Relaxed structures from a DFT study of the reaction O-BCl2* + H2 → O-BHCl* + HCl (co-reactant's ligand exchange; following O-H* + BCl3 → O-BCl2* + HCl; the grafted B is bonded to one O of the surface) on α-cristobalite SiO2(101) with 4.9 single silanols per nm²

They can include metastable forms, forms that only their symmetry keeps from distorting, and reference structures, such as a clean host or a free molecule. Many lattices were held, and may come from another functional. Learned potentials proposed many of the starting structures, and made any amorphous part.

A slab (1 B, 2 Cl, 15 H, 64 O and 32 Si atoms), relaxed in r2SCAN+rVV10 with the first 40 atoms held:
114
Lattice="12.8567 0 0 -2.0524 12.6918 0 0 0 22.5" pbc="T T F"
H 7.08 2.814 6
H 3.353 5.987 6
H -0.375 9.16 6
H 8.755 12.333 6
H 1.73 0.184 6.474
H 10.859 3.357 6.474
H 7.132 6.53 6.474
H 3.405 9.703 6.474
O 5.86 1.102 7.332
O 2.133 4.275 7.332
O 11.262 7.448 7.332
O 7.535 10.621 7.332
Si 6.589 2.542 7.355
Si 2.862 5.715 7.355
Si -0.866 8.888 7.355
Si 8.264 12.061 7.355
Si 2.254 0.295 7.843
O 9.267 0.518 7.774
Si 11.383 3.467 7.843
O 5.539 3.691 7.774
Si 7.656 6.64 7.843
O 1.812 6.864 7.774
Si 3.929 9.813 7.843
O 10.941 10.037 7.774
O 0 2.816 7.898
O 9.129 5.989 7.898
O 5.402 9.162 7.898
O 1.675 12.335 7.898
Si 5.232 0.017 8.345
O 2.383 1.84 8.29
Si 1.505 3.19 8.345
O 11.512 5.013 8.29
Si 10.634 6.363 8.345
O 7.785 8.186 8.29
Si 6.907 9.536 8.345
O 4.058 11.358 8.29
O 7.806 2.577 8.414
O 4.078 5.75 8.414
O 0.351 8.923 8.414
O 9.481 12.096 8.414
Si 10.776 11.238 8.849
Si 9.108 1.72 8.852
O 10.409 2.677 8.864
Si 5.379 4.893 8.853
O 6.682 5.848 8.865
Si 1.65 8.065 8.852
O 2.952 9.021 8.868
O -0.771 12.187 8.868
O 5.243 0.628 9.844
O 1.533 3.832 9.822
O 10.672 7.014 9.818
O 6.928 10.177 9.824
O 10.538 10.668 10.341
O 8.931 1.148 10.351
O 5.195 4.323 10.355
O 1.45 7.489 10.351
O 0.13 2.118 11.235
O 9.228 5.322 11.205
O 5.466 8.507 11.222
Si 4.618 0.391 11.313
Si 0.877 3.556 11.265
Si 9.999 6.745 11.254
Si 6.258 9.922 11.266
O 1.749 11.675 11.298
O -0.167 4.741 11.608
O 8.966 7.935 11.594
O 5.247 11.129 11.615
O 3.609 1.603 11.669
Si 9.421 1.359 11.882
Si 5.691 4.537 11.884
Si 1.93 7.661 11.887
Si 11.035 10.835 11.87
O -0.351 10.18 12.021
O 10.894 0.74 12.117
O 7.163 3.924 12.119
O 3.41 7.066 12.108
O 9.547 2.924 12.262
O 5.803 6.103 12.265
O 2.03 9.226 12.299
Si 1.171 10.583 12.332
O -1.654 12.389 12.284
O 5.779 0.384 12.433
Si 12.442 1.094 12.377
O 2.043 3.598 12.382
Si 8.71 4.299 12.36
O 11.161 6.76 12.381
Si 4.949 7.47 12.363
O 7.419 9.918 12.39
Si -0.391 5.875 12.745
Si 8.732 9.049 12.75
O 8.366 0.592 12.827
Si 3.372 2.766 12.777
O 4.65 3.753 12.844
O 0.892 6.858 12.832
O 10.002 10.049 12.83
Si 5.077 12.243 12.79
O -0.193 1.791 13.834
O 8.932 5.012 13.811
O 5.122 8.171 13.823
O 1.366 11.251 13.815
H 0.703 1.746 14.197
O 2.991 2.136 14.226
H 9.832 4.957 14.165
O -0.758 5.165 14.165
H 6.021 8.192 14.182
O 8.397 8.316 14.162
O 4.962 11.549 14.242
H -0.387 4.29 14.333
H 8.712 7.411 14.279
H 4.766 10.607 14.28
H 3.629 1.61 14.723
B 0.815 11.437 15.01
Cl -0.776 10.834 15.427
Cl 1.725 12.344 16.223

A slab (1 B, 2 Cl, 15 H, 64 O and 32 Si atoms), relaxed in r2SCAN+rVV10 with the first 40 atoms held:
114
Lattice="12.8567 0 0 -2.0524 12.6918 0 0 0 22.5" pbc="T T F"
H 7.08 2.814 6
H 3.353 5.987 6
H -0.375 9.16 6
H 8.755 12.333 6
H 1.73 0.184 6.474
H 10.859 3.357 6.474
H 7.132 6.53 6.474
H 3.405 9.703 6.474
O 5.86 1.102 7.332
O 2.133 4.275 7.332
O 11.262 7.448 7.332
O 7.535 10.621 7.332
Si 6.589 2.542 7.355
Si 2.862 5.715 7.355
Si -0.866 8.888 7.355
Si 8.264 12.061 7.355
Si 2.254 0.294 7.843
O 9.266 0.518 7.774
Si 11.383 3.467 7.843
O 5.539 3.691 7.774
Si 7.656 6.64 7.843
O 1.812 6.864 7.774
Si 3.929 9.813 7.843
O 10.942 10.037 7.774
O 0 2.816 7.898
O 9.129 5.989 7.898
O 5.402 9.162 7.898
O 1.675 12.335 7.898
Si 5.232 0.017 8.345
O 2.383 1.84 8.29
Si 1.505 3.19 8.345
O 11.512 5.013 8.29
Si 10.634 6.363 8.345
O 7.785 8.186 8.29
Si 6.907 9.536 8.345
O 4.058 11.358 8.29
O 7.806 2.577 8.414
O 4.078 5.75 8.414
O 0.351 8.923 8.414
O 9.48 12.096 8.414
Si 10.777 11.238 8.85
Si 9.108 1.719 8.855
O 10.409 2.677 8.865
Si 5.379 4.893 8.855
O 6.681 5.848 8.865
Si 1.652 8.064 8.853
O 2.951 9.024 8.866
O -0.773 12.189 8.868
O 5.237 0.645 9.836
O 1.521 3.837 9.82
O 10.661 7.012 9.82
O 6.934 10.184 9.819
O 1.47 7.479 10.349
O 10.55 10.66 10.341
O 8.931 1.148 10.355
O 5.191 4.324 10.357
O 9.202 5.347 11.226
O 5.451 8.532 11.22
Si 4.586 0.433 11.296
O 0.088 2.166 11.25
Si 0.854 3.594 11.264
Si 9.982 6.766 11.257
Si 6.247 9.944 11.254
O 1.705 11.725 11.281
O 3.591 1.655 11.644
O -0.173 4.798 11.595
O 8.959 7.971 11.583
O 5.238 11.159 11.579
Si 9.399 1.366 11.894
Si 5.672 4.552 11.89
Si 1.934 7.695 11.887
Si 11.028 10.861 11.873
O 7.14 3.939 12.142
O -0.359 10.217 12.075
O 10.872 0.762 12.156
O 5.793 6.122 12.249
O 3.408 7.108 12.162
O 2.035 9.273 12.235
O 9.515 2.934 12.263
Si 1.173 10.622 12.329
O -1.675 12.421 12.255
O 5.748 0.419 12.418
Si 12.425 1.124 12.389
O 2.021 3.644 12.38
Si 8.689 4.314 12.375
O 11.14 6.792 12.389
Si 4.958 7.497 12.375
O 7.402 9.952 12.387
Si -0.399 5.923 12.742
Si 8.718 9.082 12.741
O 8.338 0.587 12.83
Si 3.342 2.796 12.773
O 0.877 6.915 12.831
O 9.989 10.081 12.837
Si 5.032 12.257 12.76
O 4.62 3.784 12.851
O 8.923 5.014 13.83
O 5.205 8.195 13.827
O 1.353 11.307 13.807
O -0.178 1.791 13.852
O 8.36 8.345 14.149
H 0.738 1.774 14.169
O 2.939 2.148 14.204
H 9.828 4.96 14.173
O -0.759 5.212 14.163
H 6.115 8.159 14.158
O 4.782 11.52 14.18
H 8.724 7.465 14.3
H 4.988 10.58 14.253
H -0.325 4.378 14.377
H 3.498 1.494 14.647
B 1.899 11.092 15.004
Cl 2.378 9.506 15.569
Cl 2.069 12.465 16.107

A slab (1 B, 2 Cl, 17 H, 64 O and 32 Si atoms), relaxed in r2SCAN+rVV10 with the first 40 atoms held:
116
Lattice="12.8567 0 0 -2.0524 12.6918 0 0 0 22.5" pbc="T T F"
H 7.08 2.814 6
H 3.353 5.987 6
H -0.375 9.16 6
H 8.755 12.333 6
H 1.73 0.184 6.474
H 10.859 3.357 6.474
H 7.132 6.53 6.474
H 3.405 9.703 6.474
O 5.86 1.102 7.332
O 2.133 4.275 7.332
O 11.262 7.448 7.332
O 7.535 10.621 7.332
Si 6.589 2.542 7.355
Si 2.862 5.715 7.355
Si -0.866 8.888 7.355
Si 8.264 12.061 7.355
Si 2.254 0.294 7.843
O 9.266 0.518 7.774
Si 11.383 3.467 7.843
O 5.539 3.691 7.774
Si 7.656 6.64 7.843
O 1.812 6.864 7.774
Si 3.929 9.813 7.843
O 10.942 10.037 7.774
O 0 2.816 7.898
O 9.129 5.989 7.898
O 5.402 9.162 7.898
O 1.675 12.335 7.898
Si 5.232 0.017 8.345
O 2.383 1.84 8.29
Si 1.505 3.19 8.345
O 11.512 5.013 8.29
Si 10.634 6.363 8.345
O 7.785 8.186 8.29
Si 6.907 9.536 8.345
O 4.058 11.358 8.29
O 7.806 2.577 8.414
O 4.078 5.75 8.414
O 0.351 8.923 8.414
O 9.48 12.096 8.414
Si 10.774 11.238 8.848
Si 9.109 1.72 8.853
O 10.41 2.677 8.864
Si 5.379 4.892 8.854
O 6.681 5.848 8.865
Si 1.65 8.065 8.854
O 2.952 9.022 8.868
O -0.771 12.185 8.869
O 5.249 0.63 9.843
O 1.53 3.831 9.823
O 10.679 7.015 9.817
O 6.923 10.177 9.825
O 10.513 10.665 10.335
O 8.944 1.149 10.354
O 5.193 4.317 10.354
O 1.453 7.495 10.354
O 0.157 2.102 11.243
O 9.233 5.319 11.195
O 5.487 8.504 11.245
Si 4.629 0.383 11.311
Si 0.887 3.549 11.271
Si 10.008 6.74 11.252
Si 6.274 9.923 11.278
O 1.778 11.657 11.291
O -0.166 4.722 11.626
O 8.975 7.93 11.59
O 5.263 11.127 11.64
O 3.608 1.582 11.672
Si 9.438 1.362 11.884
Si 5.695 4.522 11.883
Si 1.938 7.656 11.892
Si 11.038 10.817 11.854
O -0.343 10.162 11.952
O 10.91 0.743 12.127
O 7.172 3.913 12.105
O 3.419 7.064 12.105
O 9.564 2.928 12.261
O 5.805 6.087 12.265
O 2.034 9.219 12.32
Si 1.166 10.572 12.31
O -1.647 12.365 12.288
O 5.79 0.384 12.431
Si 12.463 1.079 12.386
O 2.063 3.602 12.378
Si 8.716 4.297 12.351
O 11.168 6.751 12.379
Si 4.96 7.458 12.372
O 7.449 9.926 12.387
O 8.381 0.601 12.83
Si 3.378 2.749 12.777
O 4.662 3.728 12.843
Si -0.386 5.868 12.752
O 0.904 6.842 12.83
Si 8.748 9.038 12.752
O 10.032 10.024 12.839
Si 5.092 12.254 12.801
O -0.156 1.763 13.845
O 8.929 5.018 13.8
O 5.119 8.138 13.842
O 1.259 11.286 13.791
H 0.755 1.753 14.175
O 2.977 2.122 14.223
H 9.826 4.96 14.162
O -0.756 5.178 14.18
H 6.018 8.204 14.194
O 8.403 8.299 14.158
H 8.694 7.384 14.262
O 4.986 11.594 14.27
H -0.36 4.322 14.379
H 4.657 10.694 14.355
H 3.53 1.455 14.646
B 0.796 11.004 15.011
Cl -0.095 9.537 15.366
H 3.437 9.225 15.589
H 3.356 9.806 16.052
Cl 1.082 12.168 16.303

A slab (1 B, 2 Cl, 17 H, 64 O and 32 Si atoms), relaxed in r2SCAN+rVV10 with the first 40 atoms held:
116
Lattice="12.8567 0 0 -2.0524 12.6918 0 0 0 22.5" pbc="T T F"
H 7.08 2.814 6
H 3.353 5.987 6
H -0.375 9.16 6
H 8.755 12.333 6
H 1.73 0.184 6.474
H 10.859 3.357 6.474
H 7.132 6.53 6.474
H 3.405 9.703 6.474
O 5.86 1.102 7.332
O 2.133 4.275 7.332
O 11.262 7.448 7.332
O 7.535 10.621 7.332
Si 6.589 2.542 7.355
Si 2.862 5.715 7.355
Si -0.866 8.888 7.355
Si 8.264 12.061 7.355
Si 2.254 0.294 7.843
O 9.266 0.518 7.774
Si 11.383 3.467 7.843
O 5.539 3.691 7.774
Si 7.656 6.64 7.843
O 1.812 6.864 7.774
Si 3.929 9.813 7.843
O 10.942 10.037 7.774
O 0 2.816 7.898
O 9.129 5.989 7.898
O 5.402 9.162 7.898
O 1.675 12.335 7.898
Si 5.232 0.017 8.345
O 2.383 1.84 8.29
Si 1.505 3.19 8.345
O 11.512 5.013 8.29
Si 10.634 6.363 8.345
O 7.785 8.186 8.29
Si 6.907 9.536 8.345
O 4.058 11.358 8.29
O 7.806 2.577 8.414
O 4.078 5.75 8.414
O 0.351 8.923 8.414
O 9.48 12.096 8.414
Si 5.371 4.89 8.849
Si 1.654 8.066 8.85
Si 9.107 1.72 8.858
O 10.409 2.677 8.865
O 6.682 5.838 8.868
O 2.953 9.024 8.867
Si 10.778 11.24 8.851
O -0.771 12.19 8.866
O 5.254 0.651 9.832
O 1.55 3.848 9.813
O 6.951 10.175 9.823
O 10.647 6.957 9.852
O 5.099 4.307 10.328
O 8.937 1.152 10.361
O 1.476 7.489 10.351
O 10.57 10.678 10.351
O 0.143 2.12 11.194
O 5.559 8.45 11.222
Si 4.632 0.386 11.295
Si 0.906 3.547 11.251
Si 10.029 6.722 11.326
Si 6.303 9.889 11.269
O 1.802 11.652 11.251
O 9.252 5.309 11.372
O -0.143 4.727 11.606
O 5.257 11.067 11.617
O 3.598 1.563 11.677
O 9.039 7.942 11.687
Si 5.672 4.459 11.833
Si 9.425 1.333 11.898
O 7.132 3.784 11.887
Si 2.001 7.668 11.873
Si 11.089 10.866 11.873
O -0.299 10.212 12.038
O 10.916 0.747 12.113
O 3.476 7.066 12.084
O 5.841 6.016 12.237
O 9.515 2.887 12.332
O 2.084 9.227 12.294
Si 1.235 10.592 12.328
O -1.618 12.422 12.284
O 5.807 0.385 12.403
Si 12.462 1.116 12.358
O 2.066 3.588 12.369
Si 8.601 4.222 12.393
O 11.227 6.735 12.428
Si 5.031 7.406 12.352
O 7.464 9.922 12.393
Si -0.299 5.872 12.729
O 8.402 0.496 12.826
Si 3.37 2.725 12.789
O 4.663 3.694 12.842
O 0.969 6.859 12.822
Si 8.792 9.097 12.801
Si 5.069 12.201 12.766
O 10.066 10.094 12.852
O -0.167 1.863 13.794
O 5.239 8.084 13.819
O 1.393 11.315 13.787
O 8.423 4.807 13.881
H 0.733 1.81 14.153
O 2.948 2.11 14.227
H -0.436 4.172 14.215
O -0.503 5.139 14.191
H 6.122 7.996 14.206
O 4.777 11.498 14.198
O 8.445 8.468 14.253
H 5.084 10.593 14.325
H 9.126 5.152 14.446
H 3.486 1.446 14.683
H 9.099 7.915 14.704
B 2.015 11.072 14.948
H 11.327 5.791 15.214
H 2.458 10.016 15.264
Cl 10.366 6.345 15.972
Cl 2.08 12.395 16.131

A slab (1 B, 2 Cl, 17 H, 64 O and 32 Si atoms), relaxed in r2SCAN+rVV10 with the first 40 atoms held:
116
Lattice="12.8567 0 0 -2.0524 12.6918 0 0 0 22.5" pbc="T T F"
H 7.08 2.814 6
H 3.353 5.987 6
H -0.375 9.16 6
H 8.755 12.333 6
H 1.73 0.184 6.474
H 10.859 3.357 6.474
H 7.132 6.53 6.474
H 3.405 9.703 6.474
O 5.86 1.102 7.332
O 2.133 4.275 7.332
O 11.262 7.448 7.332
O 7.535 10.621 7.332
Si 6.589 2.542 7.355
Si 2.862 5.715 7.355
Si -0.866 8.888 7.355
Si 8.264 12.061 7.355
Si 2.254 0.295 7.843
O 9.267 0.518 7.774
Si 11.383 3.467 7.843
O 5.539 3.691 7.774
Si 7.656 6.64 7.843
O 1.812 6.864 7.774
Si 3.929 9.813 7.843
O 10.941 10.037 7.774
O 0 2.816 7.898
O 9.129 5.989 7.898
O 5.402 9.162 7.898
O 1.675 12.335 7.898
Si 5.232 0.017 8.345
O 2.383 1.84 8.29
Si 1.505 3.19 8.345
O 11.512 5.013 8.29
Si 10.634 6.363 8.345
O 7.785 8.186 8.29
Si 6.907 9.536 8.345
O 4.058 11.358 8.29
O 7.806 2.577 8.414
O 4.078 5.75 8.414
O 0.351 8.923 8.414
O 9.481 12.096 8.414
Si 10.777 11.238 8.85
Si 9.107 1.72 8.854
O 10.409 2.676 8.864
Si 5.379 4.893 8.854
O 6.681 5.848 8.865
Si 1.651 8.064 8.853
O 2.951 9.024 8.867
O -0.772 12.188 8.868
O 5.235 0.641 9.838
O 1.527 3.841 9.817
O 10.667 7.013 9.819
O 6.934 10.18 9.822
O 1.466 7.477 10.349
O 10.547 10.666 10.343
O 8.93 1.152 10.356
O 5.191 4.323 10.356
O 0.11 2.149 11.236
O 9.208 5.339 11.214
O 5.453 8.528 11.223
Si 4.595 0.425 11.302
Si 0.862 3.585 11.259
Si 9.988 6.758 11.254
Si 6.254 9.937 11.259
O 1.724 11.712 11.297
O -0.178 4.776 11.593
O 8.963 7.961 11.582
O 5.248 11.153 11.59
O 3.594 1.642 11.653
Si 9.406 1.368 11.893
Si 5.674 4.547 11.888
Si 1.931 7.681 11.888
Si 11.031 10.857 11.874
O 10.881 0.765 12.143
O 7.145 3.935 12.134
O 3.409 7.096 12.15
O -0.354 10.215 12.062
O 2.031 9.256 12.249
O 9.522 2.935 12.27
O 5.796 6.116 12.252
Si 1.176 10.61 12.339
O -1.673 12.414 12.273
O 5.763 0.421 12.418
Si 12.433 1.122 12.382
O 2.029 3.64 12.375
Si 8.692 4.314 12.369
O 11.145 6.778 12.385
Si 4.956 7.489 12.373
O 7.411 9.94 12.391
Si -0.399 5.901 12.742
Si 8.726 9.068 12.743
O 8.352 0.586 12.833
Si 3.346 2.79 12.775
O 0.881 6.889 12.829
O 9.997 10.07 12.838
Si 5.045 12.257 12.766
O 4.626 3.777 12.85
O -0.177 1.814 13.837
O 8.92 5.029 13.818
O 5.192 8.187 13.827
O 1.344 11.289 13.821
H 0.736 1.793 14.164
O 2.936 2.15 14.208
H 9.821 4.972 14.17
O -0.756 5.182 14.158
H 6.097 8.147 14.169
O 8.386 8.327 14.151
O 4.798 11.529 14.191
H -0.38 4.308 14.322
H 8.721 7.429 14.274
H 4.983 10.585 14.263
H 3.491 1.496 14.655
H -1.182 8.892 14.714
H -0.603 8.503 14.978
B 1.892 11.073 15.017
Cl 2.415 9.494 15.565
Cl 2.032 12.438 16.134

A slab (1 B, 2 Cl, 17 H, 64 O and 32 Si atoms), relaxed in r2SCAN+rVV10 with the first 40 atoms held:
116
Lattice="12.8567 0 0 -2.0524 12.6918 0 0 0 22.5" pbc="T T F"
H 7.08 2.814 6
H 3.353 5.987 6
H -0.375 9.16 6
H 8.755 12.333 6
H 1.73 0.184 6.474
H 10.859 3.357 6.474
H 7.132 6.53 6.474
H 3.405 9.703 6.474
O 5.86 1.102 7.332
O 2.133 4.275 7.332
O 11.262 7.448 7.332
O 7.535 10.621 7.332
Si 6.589 2.542 7.355
Si 2.862 5.715 7.355
Si -0.866 8.888 7.355
Si 8.264 12.061 7.355
Si 2.254 0.295 7.843
O 9.267 0.518 7.774
Si 11.383 3.467 7.843
O 5.539 3.691 7.774
Si 7.656 6.64 7.843
O 1.812 6.864 7.774
Si 3.929 9.813 7.843
O 10.941 10.037 7.774
O 0 2.816 7.898
O 9.129 5.989 7.898
O 5.402 9.162 7.898
O 1.675 12.335 7.898
Si 5.232 0.017 8.345
O 2.383 1.84 8.29
Si 1.505 3.19 8.345
O 11.512 5.013 8.29
Si 10.634 6.363 8.345
O 7.785 8.186 8.29
Si 6.907 9.536 8.345
O 4.058 11.358 8.29
O 7.806 2.577 8.414
O 4.078 5.75 8.414
O 0.351 8.923 8.414
O 9.481 12.096 8.414
Si 10.774 11.238 8.847
Si 9.109 1.72 8.853
O 10.409 2.677 8.864
Si 5.379 4.892 8.854
O 6.681 5.848 8.865
Si 1.65 8.065 8.853
O 2.953 9.022 8.868
O -0.771 12.184 8.869
O 5.25 0.63 9.843
O 1.532 3.833 9.822
O 10.68 7.014 9.817
O 6.925 10.177 9.824
O 10.512 10.666 10.334
O 8.942 1.148 10.353
O 5.194 4.316 10.353
O 1.454 7.495 10.354
O 0.17 2.092 11.238
O 9.244 5.309 11.195
O 5.497 8.495 11.239
Si 4.637 0.38 11.314
Si 0.893 3.542 11.27
Si 10.013 6.733 11.253
Si 6.279 9.916 11.277
O 1.791 11.652 11.295
O -0.165 4.71 11.628
O 8.977 7.918 11.599
O 5.263 11.114 11.642
O 3.613 1.576 11.679
Si 9.443 1.355 11.882
Si 5.699 4.518 11.881
Si 1.941 7.652 11.891
O -0.337 10.16 11.938
Si 11.043 10.813 11.851
O 10.917 0.738 12.113
O 7.176 3.909 12.099
O 3.424 7.062 12.097
O 9.565 2.92 12.267
O 5.81 6.082 12.27
O 2.035 9.213 12.325
Si 1.17 10.568 12.31
O -1.642 12.359 12.294
O 5.802 0.384 12.429
Si 12.469 1.074 12.38
O 2.07 3.6 12.375
Si 8.72 4.291 12.351
O 11.176 6.745 12.378
Si 4.964 7.453 12.369
O 7.455 9.92 12.386
O 8.393 0.585 12.83
Si 3.383 2.746 12.78
O 4.668 3.724 12.843
Si -0.38 5.859 12.752
O 0.912 6.831 12.828
Si 8.754 9.033 12.755
O 10.04 10.016 12.836
Si 5.098 12.245 12.799
O -0.159 1.766 13.837
O 8.93 5.014 13.799
O 5.123 8.139 13.836
O 1.252 11.28 13.792
H 0.749 1.75 14.176
O 2.979 2.125 14.227
H 9.825 4.954 14.165
O -0.752 5.171 14.181
H 6.022 8.193 14.192
O 8.408 8.304 14.166
H 8.702 7.39 14.273
H 4.684 10.673 14.343
O 4.983 11.584 14.267
H -0.364 4.31 14.375
H 3.531 1.46 14.654
B 0.769 10.998 15.003
Cl -0.143 9.538 15.335
H 3.37 9.249 15.57
H 3.321 9.857 16
Cl 1.045 12.154 16.305

A slab (1 B, 2 Cl, 17 H, 64 O and 32 Si atoms), relaxed in r2SCAN+rVV10 with the first 40 atoms held:
116
Lattice="12.8567 0 0 -2.0524 12.6918 0 0 0 22.5" pbc="T T F"
H 7.08 2.814 6
H 3.353 5.987 6
H -0.375 9.16 6
H 8.755 12.333 6
H 1.73 0.184 6.474
H 10.859 3.357 6.474
H 7.132 6.53 6.474
H 3.405 9.703 6.474
O 5.86 1.102 7.332
O 2.133 4.275 7.332
O 11.262 7.448 7.332
O 7.535 10.621 7.332
Si 6.589 2.542 7.355
Si 2.862 5.715 7.355
Si -0.866 8.888 7.355
Si 8.264 12.061 7.355
Si 2.254 0.295 7.843
O 9.267 0.518 7.774
Si 11.383 3.467 7.843
O 5.539 3.691 7.774
Si 7.656 6.64 7.843
O 1.812 6.864 7.774
Si 3.929 9.813 7.843
O 10.941 10.037 7.774
O 0 2.816 7.898
O 9.129 5.989 7.898
O 5.402 9.162 7.898
O 1.675 12.335 7.898
Si 5.232 0.017 8.345
O 2.383 1.84 8.29
Si 1.505 3.19 8.345
O 11.512 5.013 8.29
Si 10.634 6.363 8.345
O 7.785 8.186 8.29
Si 6.907 9.536 8.345
O 4.058 11.358 8.29
O 7.806 2.577 8.414
O 4.078 5.75 8.414
O 0.351 8.923 8.414
O 9.481 12.096 8.414
Si 9.106 1.721 8.848
O 10.41 2.674 8.864
Si 5.38 4.893 8.85
O 6.681 5.85 8.864
Si 1.649 8.064 8.851
O 2.952 9.022 8.868
Si 10.777 11.237 8.851
O -0.772 12.189 8.868
O 5.247 0.619 9.846
O 1.548 3.823 9.828
O 10.677 7.019 9.815
O 6.915 10.179 9.826
O 8.9 1.154 10.342
O 5.206 4.312 10.347
O 1.442 7.483 10.345
O 10.559 10.656 10.343
O 0.104 2.14 11.227
O 9.228 5.341 11.205
Si 4.614 0.403 11.313
Si 0.887 3.556 11.271
Si 10.01 6.759 11.255
O 5.459 8.54 11.261
Si 6.262 9.947 11.282
O 1.737 11.692 11.327
O 3.615 1.628 11.644
O -0.143 4.755 11.604
O 8.99 7.958 11.598
O 5.266 11.168 11.637
Si 9.419 1.37 11.86
Si 5.708 4.548 11.87
Si 1.941 7.655 11.876
Si 11.044 10.846 11.875
O 10.882 0.719 12.046
O 7.176 3.925 12.116
O 3.416 7.047 12.077
O -0.344 10.197 12.07
O 9.572 2.936 12.234
O 5.826 6.116 12.225
Si 12.418 1.096 12.345
O 2.042 9.223 12.277
O -1.653 12.41 12.253
O 5.767 0.396 12.443
O 2.039 3.567 12.407
Si 8.724 4.305 12.352
O 11.174 6.761 12.379
Si 4.948 7.466 12.369
O 7.437 9.937 12.391
Si 1.187 10.579 12.354
Si -0.377 5.881 12.745
O 8.373 0.631 12.835
Si 3.398 2.772 12.775
O 4.658 3.782 12.834
O 0.907 6.862 12.835
Si 8.746 9.066 12.758
O 10.012 10.074 12.847
Si 5.085 12.287 12.804
O -0.261 1.792 13.809
O 8.947 5.004 13.809
O 5.063 8.098 13.857
O 1.437 11.184 13.857
O 3.13 2.104 14.233
H 9.85 4.958 14.159
O -0.739 5.163 14.161
H 5.948 8.271 14.203
O 8.426 8.332 14.171
H -0.356 4.292 14.326
H 8.699 7.411 14.267
O 5.021 11.642 14.281
H 0.458 1.461 14.36
H 4.321 11.015 14.485
H 3.886 1.879 14.784
H -0.3 8.282 14.872
H -0.901 8.724 14.871
B 0.969 11.694 14.988
Cl -0.749 11.779 15.365
Cl 2.115 12.278 16.196

A slab (1 B, 2 Cl, 17 H, 64 O and 32 Si atoms), relaxed in r2SCAN+rVV10 with the first 40 atoms held:
116
Lattice="12.8567 0 0 -2.0524 12.6918 0 0 0 22.5" pbc="T T F"
H 7.08 2.814 6
H 3.353 5.987 6
H -0.375 9.16 6
H 8.755 12.333 6
H 1.73 0.184 6.474
H 10.859 3.357 6.474
H 7.132 6.53 6.474
H 3.405 9.703 6.474
O 5.86 1.102 7.332
O 2.133 4.275 7.332
O 11.262 7.448 7.332
O 7.535 10.621 7.332
Si 6.589 2.542 7.355
Si 2.862 5.715 7.355
Si -0.866 8.888 7.355
Si 8.264 12.061 7.355
Si 2.254 0.294 7.843
O 9.266 0.518 7.774
Si 11.383 3.467 7.843
O 5.539 3.691 7.774
Si 7.656 6.64 7.843
O 1.812 6.864 7.774
Si 3.929 9.813 7.843
O 10.942 10.037 7.774
O 0 2.816 7.898
O 9.129 5.989 7.898
O 5.402 9.162 7.898
O 1.675 12.335 7.898
Si 5.232 0.017 8.345
O 2.383 1.84 8.29
Si 1.505 3.19 8.345
O 11.512 5.013 8.29
Si 10.634 6.363 8.345
O 7.785 8.186 8.29
Si 6.907 9.536 8.345
O 4.058 11.358 8.29
O 7.806 2.577 8.414
O 4.078 5.75 8.414
O 0.351 8.923 8.414
O 9.48 12.096 8.414
Si 10.777 11.239 8.849
Si 9.107 1.719 8.855
O 10.409 2.676 8.865
Si 5.379 4.893 8.854
O 6.681 5.849 8.866
Si 1.652 8.064 8.853
O 2.952 9.024 8.868
O -0.772 12.189 8.868
O 5.236 0.643 9.837
O 1.523 3.841 9.819
O 10.663 7.014 9.819
O 6.933 10.184 9.82
O 1.471 7.479 10.349
O 10.55 10.66 10.341
O 8.931 1.144 10.354
O 5.193 4.32 10.355
O 0.097 2.163 11.246
O 9.202 5.35 11.227
O 5.454 8.536 11.226
Si 4.594 0.434 11.301
Si 0.858 3.594 11.263
Si 9.986 6.767 11.257
Si 6.253 9.946 11.258
O 1.719 11.723 11.298
O 3.594 1.653 11.646
O -0.172 4.793 11.597
O 8.965 7.974 11.586
O 5.246 11.162 11.587
Si 9.407 1.366 11.889
Si 5.677 4.549 11.887
Si 1.939 7.69 11.887
Si 11.037 10.862 11.87
O 10.88 0.758 12.146
O 7.145 3.934 12.14
O -0.351 10.217 12.066
O 5.801 6.119 12.242
O 3.415 7.102 12.154
O 2.04 9.266 12.239
O 9.526 2.935 12.253
Si 1.179 10.616 12.338
O -1.665 12.421 12.253
O 5.761 0.43 12.418
Si 12.431 1.122 12.384
O 2.027 3.645 12.377
Si 8.694 4.311 12.373
O 11.145 6.792 12.386
Si 4.963 7.492 12.374
O 7.411 9.955 12.388
Si -0.396 5.92 12.744
Si 8.726 9.086 12.743
O 8.35 0.591 12.832
Si 3.346 2.797 12.773
O 4.624 3.786 12.849
O 0.885 6.906 12.83
O 10 10.083 12.838
Si 5.041 12.265 12.764
O -0.179 1.792 13.847
O 8.928 5.003 13.83
O 5.206 8.18 13.831
O 1.35 11.29 13.822
H 0.735 1.774 14.169
O 2.943 2.152 14.206
H 9.833 4.952 14.172
O -0.758 5.211 14.164
H 6.115 8.14 14.166
O 8.373 8.357 14.155
O 4.785 11.538 14.188
H 8.765 7.492 14.327
H 5.007 10.603 14.276
H -0.329 4.374 14.374
H 3.503 1.501 14.652
H -1.155 8.899 14.671
B 1.904 11.078 15.017
H -0.635 8.54 15.067
Cl 2.441 9.503 15.563
Cl 2.03 12.442 16.137
